Simulation summary

## the reaction RuCp2* → Ru(Cp)* + (Cp)* on Ru(0001) precovered with 10.1 H per nm², 1.59 nm² cell
rev-vdW-DF2 results
remark: the search may have missed a lower arrangement of the layer; DFT didn't follow the whole path
TS Ru···C distance (bond cleavage): 2.20 Å
magnitude of the imaginary frequency at the transition state in the rigid-slab approximation: 45 1/cm
net Bader charge on the adsorbate in the activated complex: -0.06 e
change in forward activation energy on including zero-point energy: -0.12 eV